Simulation summary

Ga-Zn-O in the amorphous phase (Ga:Zn at. ratio 2:1), O atom (bonded to 2 Ga and 1 Zn at 1.81 to 1.95 Å), quenched sample no. 4, free of defects; r2SCAN with semicore states (remark: such values missed their lab check; a learned potential made the glass); oxygen-17 quadrupolar coupling C_Q: 6.36 MHz
wurtzite GaN (P63mc), Zn on Ga's site next to a vacancy of N, charge +1, spin 1/2, about Cs symmetry, nucleus: Ga with 4 N at 1.93 to 1.98 Å, 3.07 Å from the atom with the most spin, mean of 2 alike; r2SCAN on HSE06 geometries (remark: this charge is never the stable one); ⁶⁹Ga quadrupolar coupling constant CQ: 9.87 MHz; spin density integrated over the atom's Voronoi cell: 0.004 electrons
amorphous InGaZnO4 (cooled at 3 K/ps), Zn atom (bonded to 4 O; to 5 O without the defect; 2.31 Å from the defect) at an O vacancy (charge +2; the missing O was bonded to 2 Ga and 2 Zn; nearest metals Ga at 2.1 Å, Zn at 2.2 Å, Zn at 2.3 Å, Ga at 2.4 Å and In at 3.4 Å); HSE06 on r2SCAN geometries (remark: such values missed their lab check; a learned potential made the glass; the sign means little, as η is near 1); ⁶⁷Zn quadrupolar coupling constant C_Q: -17.7 MHz
reaction (CH3)2NNH2* → N(CH3)2* + NH2* on Ru(0001) precovered with 1.3 dmpd per nm², 1.59 nm² cell, dmpd: 2,4-dimethylpentadienyl; optB88-vdW//rev-vdW-DF2 (remark: the same calculation in rev-vdW-DF2 missed its lab check on clean surfaces' barriers; any barrier to entering the layer is left out); apparent activation energy relative to the gas-phase reactant: -1.12 eV
HfO2, lattice O atom given an initial recoil energy, baddeleyite-type monoclinic phase with a < b < c and β = 99°, 192-atom cell, T = 0 K, one run, primary knock-on atom bonded to 3 Hf, launched with 22.6 eV at ~3° off [010] and 40° from head-on with a bonded neighbour, aimed to miss the O atom 2.5 Å ahead by 1.2 Å; r2SCAN molecular dynamics; PKA displacement at t = 2.73 fs: 0.44 Å; PKA displacement at t = 4.1 fs: 0.66 Å; PKA displacement at t = 5.5 fs: 0.86 Å; PKA displacement at t = 8.56 fs: 1.25 Å; PKA displacement at t = 12.8 fs: 1.74 Å; PKA displacement at t = 19.09 fs: 2.39 Å
MoP (P-6m2), vacancy-assisted nickel migration, substitutional on the P site, paired with a P vacancy, chemical potentials limited by the elemental phases or spontaneous vacancy formation, competing compounds neglected; r²SCAN (remark: this method missed its lab check; an upper bound; diffusion in real samples may be far faster); Mo-rich activation energy for diffusion via equilibrium vacancies: 3.65 eV; P-rich activation energy for diffusion via equilibrium vacancies: 5.07 eV
4H-SiC, Er_Si, 4H polytype, quasi-cubic Si site, q = +1, spin moment 2 μB, without phonon-carrier scattering, isotropic average; r2SCAN + T-matrix and Boltzmann transport (remark: this method missed its lab check on dopants that give free carriers; the defect's scattering is probably a little low; leaves out scattering by the defect's spin or reorientation; rough, as it's largely extrapolated to long waves; rough, as its electronic state depends on the k-points; sensitive to a small gap between the defect's levels); κph (T = 300 K, n_def = 1 × 10²¹ cm⁻³): 31.9 W/m·K
ordered Hf0.5Zr0.5O2 (Pc), Ga_Hf–Y_Zr, chemically ordered alloy, most stable configuration at every charge state; DD-r2SCAN (remark: the pair may not be bound; not checked against measurements); relaxation volume ΔV_rel of the -2 charge state, Fermi energy at the valence band edge: 6.5 Å3; relaxation volume ΔV_rel of the -2 charge state, Fermi energy at the conduction band edge: 2.2 Å3; linear strain dependence of the formation energy under in-plane biaxial tension on (001), defect charge -2, Fermi level pinned at the valence band edge: -98 meV/%; slope of defect formation energy vs. tensile strain, uniaxial stress along [100], charge -2, Fermi level at the valence band edge: -1 meV/%
TMS-functionalized SiO2(101) (α-cristobalite, 2.4 OTMS and 2.4 OH per nm²), band of the Si-O stretch of OH bonded to Si (mixed with the motion of the slab's own bonds; 2 modes per cell) at the reacting site before the step O-H* + HfCl4 → O-HfCl3* + HCl, simulation cell of 1.6 nm²; GGA-PBEsol (remark: not checked against measurements; one of several forms of this termination); IR band intensity per simulation cell (electric field along the surface normal): 30 km/mol
a-In–Ga–Zn–O with cation ratio In:Ga:Zn = 2:1:3, O atom (bonded to 3 In and 1 Zn; to 3 In without the defect; 3.62 Å from the defect) at an O vacancy holding two H (charge +2; as one H on metal and a hydroxyl; the missing O was bonded to 2 In and 2 Zn; nearest metals In at 2.1 Å, In at 2.2 Å, Zn at 2.6 Å, Zn at 3.1 Å and Zn at 3.2 Å); r²SCAN (remark: such values missed their lab check; a learned potential made the glass); oxygen-17 quadrupolar coupling C_Q: 1.16 MHz; quadrupolar asymmetry parameter ηQ: 0.44
H atom in an interstitial position near the boundary between orthorhombic HfO2(100) and amorphous Al2O3, on the a-Al2O3 side, 3.5 Å from interface 1, bonds: 1 O at charge +1, 2 Al at charge -1; r²SCAN (remark: one site in one model; its depth differs with its charge; the same calculation in HSE06 missed its lab check); defect charge transition energy (+1/-1) above the valence band edge of orthorhombic HfO2: 3.27 eV
Al2O3/GaN(0001) with O_N near the interface, in GaN, 3.5 Å from interface 2 (GaN (000-1), N face, against Al2O3), 4 Ga neighbours; HSE (remark: one site in one model); spin-only total magnetic moment of the supercell, charge state +1: 0.00 Bohr magnetons; nearest-neighbor distance of the O atom, to Ga, charge state +1: 2.007 Å; intrinsic atomic orbital (IAO) partial charge of O in charge state +1: -0.70 e
a-In–Ga–Zn–O with cation ratio In:Ga:Zn = 3:2:1, O atom (bonded to 2 In, 1 Ga and 1 Zn; to 2 In and 1 Ga without the defect; 3.84 Å from the defect) at interstitial H (charge +1; as a hydroxyl; nearest metals Zn at 2.4 Å, In at 2.5 Å, Zn at 2.5 Å, Ga at 2.6 Å and Zn at 2.7 Å); LAK on r2SCAN geometries (remark: such values missed their lab check; a learned potential made the glass); oxygen-17 quadrupolar coupling C_Q: -1.43 MHz
a-In–Ga–Zn–O with cation ratio In:Ga:Zn = 1:3:2, O atom (bonded to 3 Ga; 2.86 Å from the defect) at an O vacancy (charge +2; the missing O was bonded to 3 Ga; nearest metals Ga at 1.9 Å, Ga at 2.1 Å, Ga at 2.4 Å, Ga at 3.3 Å and Ga at 3.3 Å); LAK on r2SCAN geometries (remark: such values missed their lab check; a learned potential made the glass; includes a lasting rearrangement of the glass); oxygen-17 quadrupolar coupling C_Q: 4.90 MHz
TiSi2 (Fddd), random distribution of Ir on the Ti sublattice, concentration 9% on the titanium sublattice, 2.9 per 100 sites overall; GGA-PBEsol; d_min(Ir–Ir): 3.35 Å; d_min(Ir–Ti): 3.09 Å; d_min(Ir–Si): 2.47 Å; d_min(Ti–Ti): 3.12 Å; d_min(Ti–Si): 2.48 Å; d_min(Si–Si): 2.45 Å
N replacing O near the interface of an amorphous Al2O3 layer on amorphous InGaZnO4, 6.6 Å from interface 2 in a-InGaZnO4, coordinated by 2 Ga, 1 In and 1 Zn; HSE (remark: one site in one model; a metastable level; the glass itself may hold the carrier; includes a wider rearrangement of the stack; not converged with the cell's size; an unsure charge correction; this method missed its lab check; includes rebonding); E − EV of amorphous InGaZnO4 for the vertical +4 → +5 transition: 0.51 eV; Franck-Condon relaxation energy in charge state +5 after the vertical transition from +4: 1.84 eV; ΔQ between the relaxed geometries of charge states +5 and +4: 13.6 amu^½ Å
Ta(110) with 0.8 Cl per nm² on its terrace, etch step *TaOCl2 + *Cl → TaOCl3(g) (the Ta is an adatom, and takes Cl from the terrace), 1.23 nm² cell; r2SCAN+rVV10; Ta-Cl separation at the saddle point (bond formed in the reaction): 3.12 Å; lower-bound estimate of the imaginary harmonic frequency at the transition state: 65 cm^-1
(111) SrF2, reaction Sr(CO)2* + 2 F* → Sr vacancy + SrF2(CO)2(g) at a top Sr atom (originally bonded to 7 F), cell area 1.29 nm²; RPBE//r2SCAN+rVV10 (remark: not checked against measurements; a state may be metastable); desorption energy of the volatile etch product: 3.06 eV
Si-O bond cleavage in Si(CH2CH2CF3)(OH)2-OSiH3 by HF2⁻ in water (cluster model of a low-k film or silane monolayer), 1 M etchant, 3 more waters treated explicitly, associative channel; r2SCAN-D4/SMD//B3LYP-D4 (remark: this method missed its lab check); free energy of activation ΔG_act (25 °C, max. rise from reactants or any prior minimum): 54.6 kJ mol⁻¹; log10(k_Eyring/s⁻¹) per bond at 25 °C with 1 mol/L etchant: 3.2
CoSi2 (Fm-3m), vanadium on the cobalt site, chemical potentials bounded by the elemental phases or spontaneous vacancy formation, competing compounds not considered; optB86b-vdW on r2SCAN geometries (remark: not checked against measurements); V impurity formation energy in the Co-rich limit, referenced to bulk V: 2.28 eV; V impurity formation energy in the Si-rich limit, referenced to bulk V: 0.94 eV
reaction Hf(CpH)(NH2)Cl* → Hf(CpH)Cl* + NH2* on Hf/N-terminated HfN(100); rev-vdW-DF2; transition-state Hf–N bond length for the bond being broken: 3.19 Å; transition-state imaginary-mode wavenumber with immobile slab atoms, sign dropped: 205 cm^-1; net charge on the adsorbate at the saddle point (Bader partitioning): -0.92 e; zero-point energy contribution to the forward activation barrier: 0.00 eV
sigma-5 (310)[001] symmetric tilt grain boundary in fcc Au with F impurity, solute swapped for an Au atom 1.9 Å from the plane of the boundary, one per 0.54 nm² of boundary area; r²SCAN (remark: this method missed its lab check); segregation energy ΔE_seg from a bulk Au substitutional site (negative if bound): -0.16 eV
Ir(111), with a quarter layer of O in fcc hollows (2×2), band of the Ir-C stretch of CH2 bonded to C and Ir (one mode per cell) at the reacting site after the step Ru(EtCp)2 → C14H17Ru* + H* (Ru(EtCp)2 dissociates at a C-H bond of an ethyl's CH3), simulation cell of 1.0 nm²; r2SCAN+rVV10 (remark: such values missed their lab check in r2SCAN+rVV10; the product may have lower forms); harmonic wavenumber: 548 cm^-1
nitrided SiO2 on the polar faces of 4H-SiC, O atom (bonded to 1 C at 1.43 Å and 1 Si at 1.62 Å with an angle of 137°; 2.6 Å from the defect's centre; 0.6 Å into the amorphous SiO2 from the interface at the C face (000-1) of 4H-SiC) at interstitial H (charge +1; 0.1 Å into the amorphous SiO2 from the interface at the C face (000-1) of 4H-SiC) in a stack; PBEsol ΔSCF on HSE06 geometries (remark: atoms' shifts narrowly missed their lab check; one small model of the interface); O 1s core-level shift with respect to the mean binding energy in the interior of a-SiO2 without the defect: 0.27 eV; initial-state O 1s CLS vs. the mean line of the defect-free a-SiO2 interior: 1.11 eV; O 1s binding energy shift arising from final-state effects, relative to the average line inside the amorphous SiO2 in the absence of the defect: -0.84 eV